| formula | symmetry | system | functional | remark | result |
|---|---|---|---|---|---|
| Al4B2P5Sb | P3m1 | - | LAK | doubtful | density of states within about 0.4 eV of the Fermi level 0.104 states/eV per atom |
| PdIn | Pnma | - | r²SCAN | - | density of states within about 0.4 eV of the Fermi level 0.366 states/eV per atom |
| Fe2PdNi5 | Pbam | - | r²SCAN | - | density of states within about 0.4 eV of the Fermi level 0.642 states/eV per atom; spin polarisation near the Fermi level -58.78 %; largest spin moment on one atom 3.196 μB |
| Y5HfN6 | C2/m | at 10 GPa | HSE06 | - | density of states within about 0.4 eV of the Fermi level 0.103 states/eV per atom |
| MnAl12 | Im-3 | - | GGA-PBEsol | - | density of states within about 0.4 eV of the Fermi level 0.296 states/eV per atom |
| Os2Ni9As | P4/mmm | - | MGGAC | - | density of states within about 0.4 eV of the Fermi level 1.371 states/eV per atom |
| In5Ga2SbN8 | P3m1 | - | LDA | - | density of states within about 0.4 eV of the Fermi level 0.128 states/eV per atom |
| TaV2Ni6Zn3 | Cmmm | - | BEEF-vdW | - | density of states within about 0.4 eV of the Fermi level 0.709 states/eV per atom |
| Ba3CaTa4Ir4 | I4mm | - | LDA | - | density of states within about 0.4 eV of the Fermi level 0.835 states/eV per atom |
| TaW4MoAs6 | P3m1 | - | r²SCAN | - | density of states within about 0.4 eV of the Fermi level 0.950 states/eV per atom |
| Ti2TaAlIr4Ru8 | Fmm2 | - | GGA-PBEsol | - | density of states within about 0.4 eV of the Fermi level 1.060 states/eV per atom |
| CaPdAgSn2 | C2 | - | MS-PBEl | - | density of states within about 0.4 eV of the Fermi level 0.395 states/eV per atom |
| Fe2TlSe3 | Cmcm | on the lattice of Fe2TlS3 | HSE06 | - | density of states within about 0.4 eV of the Fermi level 0.346 states/eV per atom |
| LaCoNb2O7Br | P4/mmm | -1.5% biaxial strain in the (001) plane | r²SCAN | - | density of states within about 0.4 eV of the Fermi level 0.236 states/eV per atom; spin polarisation near the Fermi level -97.67 %; largest spin moment on one atom 2.635 μB; energy relative to the unstrained cell 4.532 meV/atom; mean in-plane stress, positive in tension -3.143 GPa |
| FeCuSn | Cmcm | - | HSE06 | - | density of states within about 0.4 eV of the Fermi level 0.247 states/eV per atom; largest spin moment on one atom 3.076 μB |
| W5MoN6 | P3m1 | -1% biaxial strain in the (0001) plane | r2SCAN+SOC | - | density of states within about 0.4 eV of the Fermi level 0.626 states/eV per atom |